Computed values

- Si vacancy near the interface of nitrided SiO2 on Si(110), 2.7 Å deep on the Si side of interface 1, 4 Si bonds at the site: TASK (remark: one site in one model; one charge is only metastable; a nearby site is lower; a lower state of another sort isn't counted; includes a wider rearrangement of the stack; its rebonding leaves an atom further out short of a bond; not converged with the cell's size; the same calculation in HSE06 missed its lab check) (+2/+1) charge transition level above the Si VBM -0.38 eV